Compound; Case; Method; Remark; G_rel of the reactant complex (RC) at 25 °C, with the infinitely separated reactants set to zero [kJ mol⁻¹]; Activation free energy from the separated reactants to the first transition state (Si–O bond formation) at 25 °C [kJ mol⁻¹]; Relative free energy ΔG of the adduct IM1 at 25 °C (separated reactants taken as zero) [kJ mol⁻¹]; ΔG(TS2, 2 H transfers) vs. separated reactants at 25 °C [kJ mol⁻¹]; G(INT2, adduct) − G(separated reactants) at 25 °C [kJ mol⁻¹]; Relative Gibbs energy of TS3 (Si-N scission, 25 °C, separated reactants = 0) [kJ mol⁻¹]
reaction of Si(OH)3-NHSi(OH)3 (SiN cluster model) with liquid water to break the Si-N bond; model with 3 extra explicit waters, reacting associatively in pure water; LC-ωPBE-D3(BJ)/SMD//B3LYP-D4; this method missed its lab check; 10.1; 67.2; 61.6; 69.8; 21.0; 26.8